First-principles data

We ran r2SCAN on a Cs1 Ga1 H4(100) slab (Pnma) (film thickness 9.9 Å) (remark: doubtful: the cells may differ in a second way, such as a distortion that only some of them made, so their differences needn't come from the stated change) and found that its surface energy per unit area is 0.1 J m-2.
When an Au1 Pd2 Sn4(101̄1) slab (R3̄m) (film thickness 7.5 Å) is calculated with optB88-vdW (remark: doubtful: it includes the strain energy of another functional's geometry), the surface energy per unit area is 0.7 J m-2.
When an O6 Ra2 Ta1 Tl1(110) slab (Fm3̄m) (film thickness 9.0 Å) is calculated with PET-MAD-S 1.6 (machine-learned potential), the surface energy per unit area is 1.1 J m-2.
We ran optB86b-vdW on an Au2 Ga2 Y1(100) slab (P4/nmm) (film thickness 10.6 Å) (remark: doubtful: it includes the strain energy of another functional's geometry) and found that its surface energy per unit area is 1.2 J m-2.
We ran MEAM (force field) on a Co5 Mn1(101) slab (P4/mmm) (film thickness 7.1 Å) and found that its surface energy per unit area is 1.9 J m-2.
When a Co1 Ni1 Te4(010) slab (C2/m) (film thickness 5.7 Å) is calculated with SevenNet-l3i5 (machine-learned potential), the surface energy per unit area is 0.5 J m-2.
We ran LDA on a Pb1 Sn1 Te2(112̄0) slab (R3̄m) (film thickness 9.0 Å) (remark: doubtful: it includes the strain energy of another functional's geometry) and found that its surface energy per unit area is 0.4 J m-2.
When a Ge6 Mo1 V2(001) slab (C222) (film thickness 19.7 Å) is calculated with HSE06 (remark: doubtful: it includes the strain energy of another functional's geometry), the surface energy per unit area is 0.9 J m-2.
We ran SOGGA on a Ni1 O3 Sr1(101̄0) slab (P6₃mc) (film thickness 4.6 Å) (remark: doubtful: it includes the strain energy of another functional's geometry) and found that its surface energy per unit area is 0.7 J m-2.
We ran PBEsol on an Au1 Mn2 Zr3(110) slab (P4/mmm) (film thickness 4.5 Å) and found that its surface energy per unit area is 1.7 J m-2.
We ran HSEsol on the (10-10) surface of AuCu5 (P-62m) (15.6 Å film) (remark: doubtful: it includes the strain energy of another functional's geometry) and found that its surface energy per unit area is 1.5 J m-2.
When an As1 Rh1 Zr1(101̄0) slab (P6̄2m) (film thickness 17.2 Å) is calculated with HSEsol (remark: doubtful: it includes the strain energy of another functional's geometry), the surface energy per unit area is 2.3 J m-2.